* wurtzite gallium nitride (P63mc), Be_Ga-P_N pair, defect charge 0, Cs point symmetry: PBEsol at r²SCAN's lattice mean Be–N distance (defect Be to 3 N neighbours) 1.740 Å